bare InP (110) substrate, Hf atom (bonded to 3 N and 5 C) of intact adsorbed HfCp(NMe2)3, coverage 0.68 per nm² by r2SCAN+rVV10 -> minimum Hf–N bond length 2.02 angstrom, longest Hf–N bond length 2.22 angstrom, minimum Hf–C bond length 2.49 angstrom, longest Hf–C bond length 2.54 angstrom, z coordinate relative to the highest non-hydrogen atom of the slab without adsorbate 3.4 angstrom
clean anatase-TiO2(101) slab, Hf atom (in C4H12HfN2; bonded to 2 N, and to 4 O of the surface) of the adsorbed product of the step Hf(NMe2)3* → Hf(NMe2)2* + NMe2* (earlier: Hf(NMe2)4 dissociates at its bond to NMe2), coverage 0.86 per nm² by r2SCAN+rVV10 (remark: the product may have lower forms) -> minimum Hf–N bond length 2.04 angstrom, longest Hf–N bond length 2.24 angstrom, distance from Hf to the nearest surface O atom 2.07 angstrom, longest Hf–O(surf) bond length 2.20 angstrom, z coordinate relative to the highest non-hydrogen atom of the slab without adsorbate 1.1 angstrom